[DFT-LDA] Ni₂H in P3̄m1: density of states within about 0.4 eV of the Fermi level = 1.438 states/eV per atom, spin polarisation near the Fermi level = -15.77 %, largest spin moment on one atom = 0.152 μB
[r2SCAN meta-GGA] CoCu in Pmma: density of states within about 0.4 eV of the Fermi level = 0.683 states/eV per atom, spin polarisation near the Fermi level = -58.12 %, largest spin moment on one atom = 1.931 μB